{"compound": "AlMe2Cl adsorbed on α-quartz SiO2(10-10) with 7.6 vicinal silanols per nm²", "system": "coverage 0.76 per nm², intact", "method": "r2SCAN+rVV10", "remark": "this method missed its lab check", "adsorption energy (against half a free [AlMe2Cl]2 molecule) [eV]": -0.71}
{"compound": "amorphous indium gallium zinc oxide with an atomic ratio of In:Ga:Zn = 2:1:2", "system": "O atom (bonded to 4 In; 3.21 Å from the defect) at interstitial H (charge +1; as a hydroxyl; nearest metals Zn at 2.5 Å, Zn at 2.5 Å, Zn at 2.5 Å, In at 2.6 Å and In at 2.7 Å)", "method": "LAK on r2SCAN geometries", "remark": "such values missed their lab check; a learned potential made the glass; the structure isn't a minimum in HSE06", "quadrupole coupling C_Q of ¹⁷O [MHz]": -2.53}
{"compound": "Br loss from TiBr2* to give TiBr* and Br* on Si-terminated C49-TiSi2(021) (a axis shortest, b axis longest)", "method": "rev-vdW-DF2", "Ti-Br distance in the transition state (breaking bond) [Å]": 3.42, "magnitude of the transition state's imaginary frequency (rigid slab) [cm-1]": 30, "net Bader charge on the adsorbate in the transition state [e]": 0.11, "zero-point correction to the forward barrier [eV]": 0.00}
{"compound": "hydrogenated silicon nitride glass (SiN:H, H atomic fraction 20%) represented by Si44N62H26", "system": "reaction Si-N + HF → Si-F + H-N of one molecule with one Si-N bond, at one 1.86 Å bond picked for a low product, with the attacked Si bonded to 4 N, and the leaving N to 3 Si at angles of 120° and 128° to the bond, at the transition state", "method": "r2SCAN+rVV10", "remark": "the glass is a bond-switching model", "imaginary wavenumber with the rest of the glass held still [cm-1]": 147, "distance from the attacked Si to the leaving N [Å]": 2.06, "distance from the attacked Si to the molecule's F [Å]": 2.38, "distance from the molecule's F to the transferred H [Å]": 1.29, "distance from the leaving N to the transferred H [Å]": 1.15}
{"compound": "GaN (gallium nitride)", "system": "interstitial H adjacent to a vacancy on the N sublattice, net spin 0 μB at charge +2 and 1 μB at charge +1", "method": "DFT (r2SCAN)", "remark": "one charge is never the lowest (negative U); this method missed its lab check", "transition level above valence band (+2/+1) [eV]": 1.87, "transition level below conduction band (+2/+1) [eV]": 0.49}
{"compound": "anion-substituted WZ ZnO ([S] = 4.17% of anions)", "system": "stress-free, Zn48O46S2 cell", "method": "DFT (PBEsol)", "remark": "not checked against measurements", "electromechanical coupling kt² [%]": 6.7}
{"compound": "the reaction Ta(NH2)(HI)I2* → Ta(NH2)I2* + HI* on N-terminated ε-TaN(10-11)", "method": "RPBE//rev-vdW-DF2", "remark": "the saddle is mainly another motion than the bond's breaking; further bonds break past the saddle", "activation barrier from the adsorbed reactant [eV]": 0.11}
{"compound": "Al-doped Si3Ge (P-4m2, 1.04% of Si sites substituted, 3.8×10²⁰ cm⁻³)", "system": "ordered alloy, periodic array of neutral dopants, site beside 2 Si and 2 Ge, at the undoped r2SCAN lattice, site symmetry mm2, no spin-orbit coupling", "method": "LAK on r2SCAN geometries", "remark": "not checked against measurements; another form is close in energy, and other methods may prefer it", "number of free holes per dopant": 1}
{"compound": "a-HfO2 (6.7 OH/nm²)", "system": "reaction O-H* + Hf(NMe2)4 → O-Hf(NMe2)3* + HNMe2 (Hf(NMe2)4 = tetrakis(dimethylamido)hafnium) at a full inhibitor layer of (dimethylamino)trimethylsilane (bound by SiMe3(NMe2) + H* → SiC3H9* + C2H7N; 2.5 per nm²), 1.19 nm² cell, gas at 10 Pa", "method": "transition-state theory on rev-vdW-DF2//r2SCAN+rVV10", "remark": "not checked against measurements; one patch of a glass that a learned potential made; the top may be a constrained point on the way into the layer; with estimated vibrations", "Arrhenius activation energy of the reaction from the adsorbed state (250 °C) [eV]": 1.59, "log10 of the rate constant of the reaction from the adsorbed state in s⁻¹ (250 °C)": -5.5, "log10 of the reaction probability per collision (250 °C)": -18.4}
{"compound": "ZnTe (zinc telluride)", "space_group": "F-43m", "system": "γ-line for a rigid shift of 1/2[1-10] on the (111) plane, in the shuffle set, under 3% compressive strain along the plane's normal, counting the work against that constant stress", "method": "HSE06 on r2SCAN geometries", "remark": "not checked against measurements", "unstable stacking fault energy (relaxed only along the normal) [mJ/m²]": 758}
{"compound": "gallium zinc oxide (amorphous, 1 Ga per 5 Zn)", "system": "Zn atom (bonded to 3 O and 1 H; to 4 O without the defect; 1.84 Å from the defect) at an O vacancy holding one H (charge -1; as H on metal; the missing O was bonded to 4 Zn; nearest metals Zn at 1.8 Å, Zn at 1.8 Å, Zn at 2.2 Å, Zn at 2.7 Å and Zn at 3.3 Å)", "method": "DFT (r2SCAN)", "remark": "not checked against measurements; a learned potential made the glass; metals trap two of the electrons, and in HSE06 such forms are almost never as stable as charge +1; without the cell's charged background, about 0.2 eV higher per unit of positive charge; with the core hole its sign may differ", "initial-state Zn 1s binding-energy shift (relative to its element's mean in the defect-free film) [eV]": 0.82, "initial-state Zn 1s binding-energy shift (relative to the same atom without the defect) [eV]": 0.78}
{"compound": "ferroelectric lithium niobate", "space_group": "R3c", "system": "substitutional Ti on the Nb site, in the growth that favours it most, with chemical potentials relative to the elements of -7.8 eV for Ti and -7.61 eV for Nb", "method": "r2SCAN with HSE06 band edges", "remark": "not checked against measurements", "formation energy with Fermi level at valence band top (charge +2) [eV]": -0.88, "formation energy with Fermi level at valence band top (charge 0) [eV]": 1.98, "formation energy with Fermi level in mid gap [eV]": 0.55}